Computed values

r2SCAN gives Hf3Ni2Rh2As4 (Pm, No. 6) a g(EF) of 0.55 per eV per atom.
r²SCAN+U+rVV10 gives Rb3CaMn2Br9 (P-3m1, No. 164) a ΔE_hull of 29 meV per atom and a density of 3.90 g/cm³.
r2SCAN gives Sc2Pt4AlSi (Amm2, No. 38) an average volume per atom of 16 Å3/atom.
r²SCAN+U gives NaCrGe2O6 (C2/c) an elastic stiffness C46 of 5.3 GPa.
r2SCAN gives La2PtAl3 (P63/mmc, No. 194) a calculated band gap Eg of 0.0 eV.
r2SCAN predicts that La3GaSn6 (Cmmm, No. 65) has a g(EF) of 0.59 per eV per atom.
r²SCAN+rVV10 predicts that barium hexafluorophosphate (Ba(PF6)2) (P1, No. 1) has an electric field gradient (EFG) Vzz at barium nuclei of -3.40 ×10²¹ V/m², an electric field gradient asymmetry η at the barium nucleus of 0.50, a modulus of the barium nuclear quadrupole coupling e²Qq/h of 19.4 MHz and a highest-frequency Ba NQR line of 10.1 MHz.
r2SCAN predicts that ScTiCo4 (F-43m, No. 216) has a reflectance at a wavelength of 450 nm of 59 %, a reflectance at a wavelength of 550 nm of 58 %, a reflectance at a wavelength of 633 nm of 62 % and a reflectance at a wavelength of 650 nm of 62 %.